We ran PBEsol ΔSCF on r2SCAN+rVV10 geometries on a surface N atom (bonded to 2 Si, and to Al of the adsorbate; 0.2 Å below the adsorbate-free surface's top heavy atom; N-Si 1.68 to 1.70 Å, N-adsorbate Al 1.98 Å) beside the adsorbed product of the step AlMe2(OiPr) → AlMe(OiPr)* + Me* on bare β-Si3N4(0001) (coverage 0.67 per nm²) (remark: its lab check passed, but had no case like this; the surface is metastable, as it has a lower form; the product may have lower forms) and found that its N 1s core ionization energy (relative to the vacuum level of the surface with no adsorbate, calibrated using one experimental peak) is 402.13 eV and its N 1s BE shift from the substrate signal is -0.68 eV.

When an N atom (in C11H24HfN3, which has no bond to the surface; bonded to H, 2 C and Hf; donating 2 H bonds to O) of reacted HfCp(NMe2)3 (turned into C11H24HfN3 (with H from the slab, with no bond to the surface)) on TiN(111) with a mixed O/OH termination (O:OH = 2:1) filling all sites of the next N layer (adsorption density 0.62 nm⁻²) is calculated with PBEsol ΔSCF on r2SCAN+rVV10 geometries (remark: its lab check passed, but had no case like this; an idealized termination; other products may be lower; the hole is probably overscreened in this small cell; a charge-transfer final state, so the main line may lie higher), the N 1s binding energy (referenced to the Fermi level, calibrated to one measured line) is 401.45 eV and the N 1s BE shift from the substrate signal is 4.02 eV.

We ran PBEsol ΔSCF on r2SCAN+rVV10 geometries on an N atom (bonded to 2 C and Si, and to Mo of the surface) of intact adsorbed SiH2(NMe2)2 on bare Mo(110) (coverage 0.89 per nm²) (remark: its lab check passed, but had no case like this) and found that its N 1s binding energy (referenced to the Fermi level, calibrated to one measured line) is 399.02 eV.

We ran r2SCAN ΔSCF on r2SCAN+rVV10 geometries on an N atom (bonded to 2 C and Si, and to Hf of the surface) of intact adsorbed SiH3(NEt2) on hydroxylated m-HfO₂(-111) slab with 2.3 singly coordinated and 2.3 bridge-bonded OH groups per nm² of surface (adsorption density 0.76 nm⁻²) (remark: its lab check passed, but had no case like this) and found that its N 1s core ionization energy (relative to the vacuum level of the surface with no adsorbate, calibrated using one experimental peak) is 403.01 eV.

We ran PBEsol ΔSCF on r2SCAN+rVV10 geometries on an N atom (in C4H13N2Si; bonded to 2 C and Si) of the adsorbed product of the step O-H* + SiH(NMe2)3 → O-SiH(NMe2)2* + HNMe2 on hydroxylated α-Al₂O₃(0001) (5.1 terminal OH/nm², 5.1 bridging OH/nm²) (adsorption density 0.73 nm⁻²) (remark: its lab check passed, but had no case like this; the product may have lower forms) and found that its N 1s core ionization energy (relative to the vacuum level of the surface with no adsorbate, calibrated using one experimental peak) is 403.99 eV.

We ran RPBE ΔSCF on r2SCAN+rVV10 geometries on an N atom (bonded to 2 C and Ta, and to Ni of the surface) of intact adsorbed Ta(NtBu)(NEt2)3 on NiSi(010) (clean surface, Pnma indexing, b = shortest axis) (adsorption density 0.44 nm⁻²) (remark: its lab check passed, but had no case like this; the thin slab distorts; the surface is metastable, as it has a lower form) and found that its N 1s binding energy (referenced to the Fermi level, calibrated to one measured line) is 398.53 eV.

We ran r2SCAN ΔSCF on r2SCAN+rVV10 geometries on an N atom (in a molecule with no bond to the surface; bonded to 2 C and Si) of intact adsorbed trimethyl(pyrrolidino)silane on H/Ru(0001) (1 ML, fcc hollow) (adsorption density 0.99 nm⁻²) (remark: its lab check passed, but had no case like this; the hole is probably overscreened in this small cell) and found that its N 1s binding energy (referenced to the Fermi level, calibrated to one measured line) is 397.53 eV.

We ran LAK ΔSCF on r2SCAN geometries on an N atom (bonded to 1 N at 1.40 Å and 4 Ti at 1.99 to 2.13 Å; 2.5 Å from the defect's centre; 0.3 Å into the electrode from the electrode's outer plane) at interstitial O (2.3 Å into the electrode from the electrode's outer plane) in a stack of m-phase HfO₂(010) film between TiN(001) contacts (remark: atoms' shifts narrowly missed their lab check; one small model of the interface; the stack has a lower, rebuilt form; includes a wider rearrangement of the stack; atoms move off their sites) and found that its N 1s BE (vs. EF, calibrated to one measured line) is 397.94 eV and its N 1s core-electron binding energy (CEBE) minus its mean inside the electrode without the defect is 0.97 eV.

We ran HSE06 ΔSCF on r2SCAN+rVV10 geometries on an N atom (in C6H18N3Zr; bonded to 2 C and Zr; one of 2 alike) of the adsorbed product of the step O-H* + Zr(NMe2)4 → O-Zr(NMe2)3* + HNMe2 on hydroxylated β-Ga2O3(010), with 5.8 terminal OH and 5.8 bridging OH per nm² (coverage 0.73 per nm²) (remark: its lab check passed, but had no case like this; the product may have lower forms) and found that its N 1s core ionization energy (relative to the vacuum level of the surface with no adsorbate, calibrated using one experimental peak) is 402.14 eV.

When a surface N atom (bonded to 3 Al, and to Ga of the adsorbate; 0.1 Å above the adsorbate-free surface's top heavy atom; one of 2 alike) beside reacted GaEt3 (split into C4H10Ga (on Al and N) and C2H5 (on Al)) on bare AlN(10-10) (coverage 1.08 per nm²) is calculated with PBEsol ΔSCF on r2SCAN+rVV10 geometries (remark: its lab check passed, but had no case like this; other products may be lower), the N 1s core ionization energy (relative to the vacuum level of the surface with no adsorbate, calibrated using one experimental peak) is 401.54 eV and the N 1s BE shift from the substrate signal is 0.19 eV.

We ran HSE06 ΔSCF on r2SCAN+rVV10 geometries on an N atom (in C7H11NZr; bonded to 2 C and Zr, and to Zr of the surface) of the adsorbed product of the step O-H* + O-Zr(C5H5)(NMe2)2* → (O)2Zr(C5H5)(NMe2)* + HNMe2 (earlier: ZrCp(NMe2)3 binds at O-H and loses NMe2 as HNMe2) on hydroxylated (-111) surface of monoclinic ZrO₂ with 4.5 bridging OH groups per nm² (adsorption density 0.75 nm⁻²) (remark: its lab check passed, but had no case like this; the product may have lower forms) and found that its N 1s core ionization energy (relative to the vacuum level of the surface with no adsorbate, calibrated using one experimental peak) is 402.63 eV.

We ran LAK ΔSCF on r2SCAN geometries on an N atom (bonded to 3 Ti at 2.13 to 2.16 Å and 2 Zr at 2.17 to 2.28 Å; 2.9 Å from the defect's centre; 1.3 Å outside the electrode's outer plane that the polarization points towards) at F on O's site (1.1 Å outside the electrode's outer plane that the polarization points towards) in a stack of orthorhombic Hf₀.₅Zr₀.₅O₂ slab between the (111) surfaces of two TiN electrodes (remark: atoms' shifts narrowly missed their lab check; one small model of the interface; includes a wider rearrangement of the stack; atoms move off their sites; the stack's own moments are left out) and found that its N 1s BE (vs. EF, calibrated to one measured line) is 396.74 eV and its N 1s core-electron binding energy (CEBE) minus its mean inside the electrode without the defect is -0.25 eV.

When an N atom (bonded to 1 H at 1.03 Å and 3 Si at 1.87 to 1.96 Å; bonded to the added H; 0.9 Å into the 4H-SiC from the interface at the C face (000-1) of 4H-SiC) at interstitial H (charge +1; 0.1 Å into the amorphous SiO2 from the interface at the C face (000-1) of 4H-SiC) in a stack of nitrided 4H-SiC/SiO₂ stack with (0001) and (000-1) interfaces is calculated with HSE06 ΔSCF (remark: atoms' shifts narrowly missed their lab check; one small model of the interface), the N 1s BE (vs. 4H-SiC VBM, calibrated to one measured line) is 398.96 eV.

We ran RPBE ΔSCF on r2SCAN+rVV10 geometries on a surface N atom (bonded to 4 Ta, and to Si of the adsorbate; 0.4 Å above the adsorbate-free surface's top heavy atom) beside intact adsorbed SiH2I2 on TaN(100) (cubic, clean, distorted) (adsorption density 0.65 nm⁻²) (remark: its lab check passed, but had no case like this; the thin slab distorts; the surface is metastable, as it has a lower form; the slab is probably too thin, so it may be 0.4 eV off; at best metastable, as a reacted form is lower) and found that its N 1s binding energy (referenced to the Fermi level, calibrated to one measured line) is 398.40 eV and its N 1s BE shift from the substrate signal is -0.05 eV.

When an N atom (bonded to P and 3 In of the surface) of reacted NF3 (split into N (on In and P), 2 × F (on P) and F (on In)) on clean (110) surface of InP (adsorption density 0.68 nm⁻²) is calculated with PBEsol ΔSCF on r2SCAN+rVV10 geometries (remark: its lab check passed, but had no case like this; other products may be lower), the N 1s core ionization energy (relative to the vacuum level of the surface with no adsorbate, calibrated using one experimental peak) is 402.21 eV.

We ran HSE06 ΔSCF on r2SCAN+rVV10 geometries on an N atom (bonded to 2 C and Ti, and to Si of the surface) of intact adsorbed Ti(NMe2)4 on F-terminated Si(100)-(2×1) (one F per dimer atom) (adsorption density 0.85 nm⁻²) (remark: its lab check passed, but had no case like this; partly dissociated, with a bond stretched by over 18%; at best metastable, as a reacted form is lower) and found that its N 1s core ionization energy (relative to the vacuum level of the surface with no adsorbate, calibrated using one experimental peak) is 405.07 eV.